Simulation summary

Task: estimate the SCAN result for a 2D form of Pb2SSe5Sn2 (remark: doubtful: it includes the strain energy of another functional's geometry).
Answer: energy of mixing from PbSnSe3 and PbSnS3 as such sheets 4.358 meV/atom